First-principles data

rev-vdW-DF2//r2SCAN+rVV10 run on otherwise H-covered 3C-SiC(001)-2×1, reaction CH3* + H* → CH4(g) (recombinative desorption) at the two atoms of one dimer (Si-CH3 and Si-H), 1.52 nm² cell (remark: not checked against measurements; other bonds change too) finished: reaction energy (to the separated products) = 2.52 eV, reaction energy (to the adsorbed products, before desorption) = 2.35 eV, desorption energy of the gaseous product = 0.16 eV
LAK on r2SCAN geometries run on a-Ga-Zn-O (cation ratio Ga:Zn = 2:1), O atom (bonded to 3 Ga; 2.77 Å from the defect) at an O vacancy holding one H (charge -1; as H on metal; the missing O was bonded to 3 Ga; nearest metals Ga at 1.5 Å, Ga at 1.7 Å, Ga at 2.1 Å, Zn at 3.6 Å and Ga at 3.6 Å) (remark: such values missed their lab check; a learned potential made the glass; metals trap two of the electrons) finished: quadrupole coupling C_Q of ¹⁷O = 6.41 MHz
r2SCAN molecular dynamics run on α-cristobalite SiO2(101) with 4.9 single silanols per nm², one impact of a neutral 25 eV Ar atom, incident along the normal, aimed at a point 0.1 Å from the highest Si atom, on a line that passes 0.87 Å from O at the top and 1.68 Å from H 0.1 Å above the top, slab at 0 K, depths below the host's highest atom, negative above it (remark: the total energy wasn't well conserved; one trajectory, not a mean) finished: gain in potential energy (at 60.8 fs) = 14.60 eV, gain in potential energy (at 100.4 fs) = 12.93 eV, gain in potential energy (at 139.4 fs) = 8.91 eV, gain in potential energy (at 178.4 fs) = 8.80 eV, gain in potential energy (at 217 fs) = 7.13 eV, gain in potential energy (at 257.1 fs) = 5.72 eV
transition-state theory on RPBE with r2SCAN+rVV10's prefactor run on one Ti adatom on strained Cu(111) (εxx = εyy = +3%) (remark: not checked against measurements; only a scale, as the barrier is under 3 kT) finished: rate per path of hopping in the easiest direction (25 °C) = 1.2e+12 s⁻¹, rate per path of hopping in the easiest direction (100 °C) = 1.3e+12 s⁻¹, rate per path of hopping in the easiest direction (250 °C) = 1.5e+12 s⁻¹, rate per path of hopping in the easiest direction (400 °C) = 1.6e+12 s⁻¹
rev-vdW-DF2 run on reaction Ru(dmpd)2* → Ru(dmpd)* + dmpd* on Ru(0001) precovered with 5.0 H per nm², 1.59 nm² cell, dmpd: 2,4-dimethylpentadienyl (remark: this method missed its lab check on clean surfaces' barriers; the barrier may be far too high, as the path may not begin at the reactant's lowest pose; the search may have missed a lower arrangement of the layer; the clean surface's value is doubtful; the clean surface was searched harder than the layer; DFT didn't follow the whole path; the saddle is mainly another motion than the bond's breaking; it binds differently on the clean surface) finished: energy of the transition state less that on the clean surface, both relative to the gas = 0.67 eV
r2SCAN on r2SCAN+rVV10 geometries run on clean monoclinic HfO2(001) surface, N atom (bonded to 2 C and Hf, and to Hf of the surface; one of 2 alike) of intact adsorbed Hf(NMe2)4, adsorption density 0.95 nm⁻² (remark: the surface is metastable, as it has a lower form; partly dissociated, with a bond stretched by over 18%; includes a rearrangement of the slab) finished: Bader charge of N (ground state) = -1.34 e, Bader charge of N (with the core hole, counting its charge) = -1.22 e, adsorbate's gain of Bader electrons with the core hole (which overstates the charge transfer) = 0.24, range of the initial-state N 1s shifts over the like atoms (highest less lowest) = 0.32 eV
DFT (r2SCAN) run on substitutional nitrogen (N_O) near the interface in an amorphous HfO2-on-In3GaZn2O8 stack, both layers amorphous, 0.5 Å deep in a-In3GaZn2O8, measured from interface 1 (remark: one site in one model; shallow levels aren't counted; includes a wider rearrangement of the stack; a more oxidized form may be more stable) finished: stable charge with the Fermi level at the VBM of amorphous In3GaZn2O8 = 5 e, stable charge with the Fermi level at the CBM of amorphous In3GaZn2O8 = -1 e
PW6B95-D3(BJ)//ωB97X-D3(BJ) run on protolysis CuI + (CH3)3CNH2 → Cu((CH3)3CNH) + HI (gas phase) (remark: the same calculation in ωB97M-V missed its lab check on transition metals' reaction enthalpies) finished: reaction enthalpy at 298 K = 181.2 kJ/mol
ωB97M-V//ωB97X-D3(BJ) run on gaseous WF4(NHMe2), name: (dimethylamine)tetrafluorotungsten (remark: not checked against measurements) finished: adiabatic electron affinity (the anion is in loosely held pieces) = 1.24 eV
HSE06 on r2SCAN geometries run on a-InGaZnO (In:Ga:Zn = 1:1:2), O atom (bonded to 1 In, 1 Ga and 2 Zn; 3.74 Å from the defect) at an O vacancy (charge +2; the missing O was bonded to 1 Ga and 3 Zn; nearest metals Zn at 1.7 Å, Zn at 2.4 Å, Ga at 2.4 Å, Zn at 3.0 Å and Ga at 3.3 Å) (remark: such values missed their lab check; a learned potential made the glass; includes a lasting rearrangement of the glass) finished: quadrupole coupling C_Q of ¹⁷O = -3.12 MHz
HSE06 on r2SCAN geometries run on a-In-Ga-O (cation ratio In:Ga = 3:1), In atom (bonded to 6 O at 2.10 to 2.33 Å), melt-quench model no. 7, without defects (remark: such values missed their lab check, which had only other elements; a learned potential made the glass) finished: quadrupole coupling C_Q of ¹¹⁵In = 246 MHz
rev-vdW-DF2 run on dissociation of adsorbed Si3H8 into adsorbed SiH3SiH2 and SiH3 on Co/Si-terminated CoSi(100) with 0.6 1,4-diisopropyl-1,4-diazabutadiene (iPr-dad) per nm² already adsorbed, 1.56 nm² cell, iPr-dad: 1,4-diisopropyl-1,4-diazabutadiene (remark: not checked against measurements; an adsorbate has partly split; an adsorbed state may be short-lived; it may split as it lands) finished: reaction energy (each species adsorbed separately) = -0.65 eV
r2SCAN+rVV10 run on β-ZrF4(100) surface, ligand transfer F* + CH3OH → OCH3* + HF, which hands OCH3 to a top Zr atom (originally bonded to 6 F), 1.54 nm² surface cell finished: length of the new O-Zr bond in the product = 1.86 Å
DFT (PBEsol) run on O-deficient, Be-doped monoclinic Hf0.5Zr0.5O2 (P21/c), 3.12% of cation sites holding Be and 1.56% of O sites empty for charge neutrality, polar-phase (111) in-plane lattice, ε∥ = +2%, this phase in its lowest-energy epitaxial orientation, single quasirandom Zr16Hf15BeO63 supercell (remark: not checked against measurements) finished: energy relative to the polar Pca21 film = -31.1 meV per formula unit
BEEF-vdW on rev-vdW-DF2 geometries run on pristine GaN(10-10), ordered monolayer of the sulfonic acid C12H26O3S (R-SO3H → RSO3* + H*, R = dodecyl, H* on a surface anion), packing density 2.43 molecules/nm², 2 per supercell (remark: this kind of calculation missed its lab check; such changes were mostly too negative) finished: change in work function on coating (the step in the vacuum level, with no band bending) = -0.39 eV
rev-vdW-DF2 run on bare RuAl(110), ordered monolayer of the carboxylic acid C7HF5O2 (R-COOH → RCOO* + ½ H2, R = pentafluorophenyl), 3.19 molecules per nm², 2 per cell (remark: this kind of calculation missed its lab check; r2SCAN+rVV10's magnetism here may be an artefact) finished: monolayer thickness (from the uncoated surface's top atom to the molecules', not counting H) = 8.4 Å
B3LYP-D4/C-PCM with 12 explicit outer waters run on [Mn(C5H7O2)(OH)(H2O)3](aq), octahedral, sextet, ligand bound by 2 carbonyl O; ligand, in any protonation state: acetylacetonate finished: mean bond length from Mn to the ligand's carbonyl O = 2.166 Å, mean bond length from Mn to hydroxide = 2.108 Å, mean bond length from Mn to water = 2.287 Å, number of hydrogen bonds donated to the outer waters = 6, number of hydrogen bonds accepted from the outer waters = 6
ωB97M-V/SMD//B3LYP-D4 run on aqueous-phase silicon–carbon bond oxidation of Si(OSiH3)(OH)2-CH3 (a model cluster for a low-dielectric-constant organosilicate) with H2O2 as the oxidant, with 3 extra water molecules treated explicitly, 1 mol L⁻¹ etchant, oxidation via a multistep mechanism (remark: this method missed its lab check) finished: Gibbs energy of the reactant complex relative to the separated reactants (25 °C) = 19.8 kJ/mol, Gibbs energy of the intermediate relative to the separated reactants (adduct, 25 °C) = 99.9 kJ/mol, Gibbs energy of the product complex relative to the separated reactants (25 °C) = -318.0 kJ/mol
HSE06 ΔSCF on r2SCAN+rVV10 geometries run on clean Si(111) 2×2, adatom/rest-atom reconstructed, C atom (bonded to 3 H and C) of intact adsorbed EtSH, adsorption density 0.65 nm⁻² (remark: not checked against measurements; the real surface's full reconstruction is left out; at best metastable, as a reacted form is lower) finished: core-level C 1s binding-energy shift (relative to C bonded to 3 H and C in gaseous EtSH) = -0.42 eV
ωB97M-V/SMD//B3LYP-D4 run on first transition state in the aqueous cleavage of the Si-O bond of Si(OH)3-OH by HF2⁻, 4 further explicit waters, etchant at 1 mol/L, associative path; at this point: Si-F forms and H transfer finished: Si-O Wiberg bond order (bond to the leaving group) = 0.71, intrinsic atomic orbital charge on the central Si = 1.91 e, intrinsic atomic orbital charge on the leaving O = -0.89 e, Si-F Wiberg bond order (forming bond) = 0.22
TASK on r2SCAN geometries run on cubic BN (F-43m) with O on 3.12% of the N sites (2.7×10²¹ cm⁻³), periodic array of neutral dopants, at the undoped r2SCAN lattice, no spin-orbit coupling (remark: not checked against measurements) finished: spectral weight kept by the unfolded band (at the Fermi surface) = 61 %, share of the band on O (at the Fermi surface) = 7.5 %, share of the band on the replaced atom before doping (at the Fermi surface) = 1.2 %
rev-vdW-DF2 run on Co(CO)2 adsorbate on the CoAl(110) slab with mixed Al–Co termination and a pre-existing adlayer of 6.6 CO units per nm², surface cell area 0.91 nm² (remark: the program warned about an electronic state; the layer rearranges into a higher form than its reference, and a lower one may exist) finished: shortest bond from adsorbate Co to surface Co = 2.31 Å, shortest bond from adsorbate Co to surface Al = 2.54 Å, shortest bond from adsorbate C to surface Co = 1.88 Å, shortest bond from adsorbate C to surface Al = 2.35 Å, shortest bond from adsorbate O to surface Al = 2.01 Å, Co-C bond length within the adsorbate = 1.75 Å
r2SCAN+rVV10 run on Sc/Mo co-substituted Pca2₁ Hf0.5Zr0.5O2 (Sc on 12.5% of cation sites, Mo on 6.25% of cation sites), zero stress, single Hf13Zr13Sc4Mo2O64 SQS, single domain, axis 1 ∥ long axis, axis 3 ∥ P (fluorite reference) (remark: not checked against measurements) finished: elastic constant C11 = 323 GPa, elastic constant C22 = 366 GPa, elastic constant C33 = 368 GPa, elastic constant C23 = 115 GPa, elastic constant C13 = 88 GPa, elastic constant C12 = 118 GPa
LAK on r2SCAN geometries run on a-In-Ga-O (cation ratio In:Ga = 2:1), In atom (bonded to 6 O; to 5 O without the defect; 2.73 Å from the defect) at an O vacancy holding two H (charge +2; as one H on metal and a hydroxyl; the missing O was bonded to 2 In and 2 Ga; nearest metals Ga at 1.9 Å, In at 2.2 Å, In at 2.3 Å, Ga at 3.3 Å and Ga at 3.5 Å) (remark: such values missed their lab check, which had only other elements; a learned potential made the glass; the sign means little, as η is near 1) finished: quadrupole coupling C_Q of ¹¹⁵In = -174 MHz
r2SCAN-D4/SMD//B3LYP-D4 run on Si-Ge bond breaking by H2O in the water-solvated Si(OH)3-Ge(GeH3)3 cluster model of SiGe, +3 explicit H2O, pure H2O, associative (remark: this method missed its lab check; the change with temperature is unreliable; ωB97M-V's barriers for Ge and SiGe are far above those from measured etch rates) finished: log10 of the Eyring rate per bond in s⁻¹ (80 °C, in pure water) = 3.5, log10 of the Eyring rate per bond in s⁻¹ (160 °C, in pure water) = 3.6
harmonic transition-state theory on rev-vdW-DF2 run on decomposition of surface-bound MoOCl3 to surface-bound MoOCl2 and Cl on Mo(110) already carrying 8.0 Cl adatoms per nm², surface cell area 1.12 nm² (remark: this method missed its lab check on clean surfaces' barriers; the barrier may be too high, as the path starts above the reactants' lowest state; may be too fast, as any rise to the separated fragments isn't counted) finished: log10 of the reaction probability per collision from the gas (300 °C, if the layer doesn't block it) = -6.8
optB86b-vdW on r2SCAN geometries run on MoN [Pnma], Pd on Mo's site (remark: not checked against measurements; the perfect host can distort, which makes this less sure) finished: solution energy (against bulk Pd and bulk Mo) = 2.93 eV
dielectric-dependent r2SCAN hybrid on r2SCAN geometries run on GaAs [F-43m], Be on Ga's site at the Ga core of the Lomer edge dislocation, Burgers vector 1/2⟨110⟩, line along ⟨110⟩, glide plane (001), core structure: 5/7 ring, one defect per 16.0 Å of line (remark: the same calculation in r2SCAN missed its lab check in Si; may be much too strong, as the cell's other dislocations add to the shear; only the best place tried, as it's hardly bound or is repelled; includes the potential of a charged line, which depends on the cell; the crystal between the cell's cores is strongly sheared) finished: binding energy to the dislocation (positive if they attract, charge -1) = -0.04 eV
hybrid DFT (HSE06) run on beta-silicon nitride [P6_3/m, hexagonal], Hf_{Si}-Hf_{Si} complex, charge-state-specific ground-state geometry (remark: not checked against measurements) finished: lowest principal value of the elastic dipole (positive if it expands the crystal) (charge 0) = 27.8 eV, middle principal value of the elastic dipole (positive if it expands the crystal) (charge 0) = 36.4 eV, highest principal value of the elastic dipole (positive if it expands the crystal) (charge 0) = 50.1 eV
rev-vdW-DF2 run on Al(acac)I2 adsorbed on Al/Cu-terminated θ-CuAl2(101), acac: acetylacetonate (remark: this method missed its lab check on binding energies; some starts fell apart, so it may be short-lived) finished: harmonic free energy of adsorption at 10 Pa (200 °C) = 0.40 eV, harmonic free energy of adsorption at 10 Pa (300 °C) = 0.73 eV, harmonic free energy of adsorption at 10 Pa (400 °C) = 1.05 eV
transition-state theory on HSE06-D3(BJ)//r2SCAN+rVV10 run on clean Ge(111)-(2×2) with adatoms, reaction SnH4(g) → SnH3* + H* (dissociative adsorption; SnH3 goes to the Ge rest atom and H to the Ge adatom) at an adatom and the nearest rest atom (bare Ge and bare Ge), 1.66 nm² surface cell (remark: r2SCAN+rVV10 missed its lab check on barriers; a barrierless path may exist; a lower path may exist) finished: log10 of the rate of crossing the barrier in s⁻¹ (from the gas at 1 Torr, per free site, 300 °C) = 1.5, log10 of the rate of crossing the barrier in s⁻¹ (from the gas at 1 Torr, per free site, 400 °C) = 1.6, log10 of the rate of crossing the barrier in s⁻¹ (from the gas at 1 Torr, per free site, 500 °C) = 1.7, log10 of the rate constant of crossing the barrier in s⁻¹ (from the adsorbed state, 300 °C) = 7.0, log10 of the rate constant of crossing the barrier in s⁻¹ (from the adsorbed state, 400 °C) = 7.6, log10 of the rate constant of crossing the barrier in s⁻¹ (from the adsorbed state, 500 °C) = 8.0
scalar-relativistic Hartree-Fock run on pair of neutral Tc and Re atoms in vacuum, lowest-energy electronic solution found, vs. two non-interacting atoms (remark: not checked against measurements) finished: interaction energy (0.35 Å apart) = 10751.7 eV, interaction energy (0.4 Å apart) = 7363.6 eV, interaction energy (0.45 Å apart) = 5128.6 eV, interaction energy (0.5 Å apart) = 3611.9 eV, interaction energy (0.6 Å apart) = 1929.5 eV, interaction energy (0.7 Å apart) = 1104.7 eV